Compound & Theory & Closest atomic contact across the interface [Å] & Interface dipole (ID) [eV] \\
\hline
B2 HoHg(100)/tetragonal Ba2OTe(001) junction & r2SCAN+rVV10 & 3.18 & 1.45 \\
tetragonal titanium aluminide (110)/hexagonal BaAgP(10-10) junction & r2SCAN+rVV10 & 2.37 & 0.610 \\
face-centered cubic gold(111)/orthorhombic gold(III) oxide (010) junction & r2SCAN+rVV10 & 2.13 & -1.23 \\
tetragonal dicobalt boride (101)/rhombohedral SrZrN2(10-14) junction & r2SCAN+rVV10 & 1.93 & 2.16 \\
tetragonal zirconium trialuminide (001)/tetragonal InGaSb2(001) [zincblende (100)] junction & r2SCAN+rVV10 & 2.77 & -0.119 \\
face-centered cubic palladium(111)/rhombohedral zinc hexafluorostannate (01-12) junction & r2SCAN+rVV10 & 2.47 & -0.715 \\
CsCl-type VTc(110)/pyroxene-type BiGaO3(001) junction & r2SCAN+rVV10 & 1.83 & -0.374 \\
rhombohedral antimony(01-15)/hexagonal YCuO2(10-10) junction & r2SCAN+rVV10 & 2.77 & 0.304 \\
P63/mmc AuSn(10-10) on F-43m BAs(110) & r2SCAN+rVV10 & 2.16 & -0.763 \\
cubic titanium nitride (100)/half-Heusler YNiSb(100) junction & r2SCAN+rVV10 & 1.86 & -0.782 \\
I4/m Zr5Te4(110) on Pm-3m PbTiO3(100) & r2SCAN+rVV10 & 2.13 & -0.115 \\
orthorhombic YGe(001)/tetragonal copper zinc germanium sulfide (110) junction & r2SCAN+rVV10 & 2.43 & -1.20 \\
hexagonal niobium diselenide (0001)/cubic LuNiSb(110) junction & r2SCAN+rVV10 & 2.37 & 2.07 \\
cubic titanium nitride (100)/monoclinic lithium orthotantalate (001) junction & r2SCAN+rVV10 & 2.04 & -0.235 \\
monoclinic Pt3Si(10-1)/cubic zinc sulfide (110) junction & r2SCAN+rVV10 & 2.16 & -0.169 \\
P63/mmc TaS2(0001) on R-3 La4Ti3O12(0001) & r2SCAN+rVV10 & 3.17 & 0.666 \\